Within r2SCAN with HSE06 band edges, N substituting for Se in Zn2SeS [R3m, rhombohedral] (Δμ at the growth limit of lowest defect ΔH_f) is found to have a formation energy at the VBM for charge state +1 of 3.38 eV, a formation energy at the VBM for charge state 0 of 2.67 eV and a formation energy at the VBM for charge state -1 of 2.77 eV.
Within r2SCAN with HSE06 band edges, K substituting for Ba in RbBaScSi3O9 [P21/c, monoclinic] (remark: further charges may be stable) is found to have a 300 K emission peak width (FWHM) for capture of a CBM electron by the 0 charge state of 0.79 eV.
Within r2SCAN meta-GGA, the (010) surface of KGeON [Pca21] (ending in K over O) is found to have a mean of the two principal surface stresses (tension positive) of 0.9 N/m.
Within r2SCAN meta-GGA, the (100) surface of Mg4NiPt3 [I4/mmm] (ending in Mg4NiPt3 over Mg4NiPt3) is found to have an electron work function of 4.3 eV.
Within r2SCAN meta-GGA, Si on Al's site next to Zn on Al's site in wurtzite AlN [P63mc] is found to have a (1+/0) CTL above the VBM of 0.08 eV.
Ag vacancy in AgMg2GaS4 [I-42m] (in the growth that favours it most) was studied in r2SCAN with HSE06 band edges (remark: further charges may be stable), where its formation energy ΔE_f with the Fermi level at the center of the bandgap equals 0.37 eV.
ZnGeAsP [Cc] was studied in r2SCAN with HSE06 band edges, where its Fermi-level limit for hole doping measured upward from the top of the valence band equals -0.26 eV and its n-type doping limit below the CBM equals 0.44 eV.
a (110)-oriented C15 ScNi2 surface (outermost layer ScNi, subsurface Ni) was studied in r2SCAN meta-GGA, where its electron work function equals 3.5 eV.
Within r2SCAN meta-GGA, Ag2CoF6 [P42/mnm] is found to have a total magnetic moment per atom of 0.0 Bohr magnetons per atom.
Within r2SCAN meta-GGA, a self-localized electron in Sr2ScSbO6 [P21/c, monoclinic] is found to have an energy gain of the trapped state over the delocalized state of 0.66 eV, a trap level below the conduction band edge of 2.10 eV, a structural distortion energy ΔE_dist of 1.44 eV and a barrier height for site-to-site hopping of 0.49 eV.
Within r2SCAN+rVV10 with HSE06 band edges, Cl substituting for O in Ge3Sb2O9 [P63/m, hexagonal] (most favourable growth environment for this defect, position 12i, (x, y, z) = (0.1, 0.43, 0.1)) is found to have a formation energy ΔE_f with the Fermi level at the center of the bandgap of 1.60 eV.
The (001) surface of Ca5Se4S [Immm] (ending in half a plane of CaS over CaSe, from the bulk band edges) was studied in HSE06 hybrid DFT, where its EA equals 1.9 eV.